First-principles data

triclinic Ag2Al2STe3 (space group P1), P1 ordering, 42% unlike pairs by HSE06 -> energy relative to the C2 order 7.613 meV/atom